DFT results

CsCl-type ScCu by PET-OMAD-S (machine-learned potential) -> shear modulus (VRH average) 40.72 GPa, modulus of elasticity (Hill average) 106.2 GPa, C11 126.0 GPa, C12 72.50 GPa, C44 53.97 GPa, VRH Poisson's ratio 0.304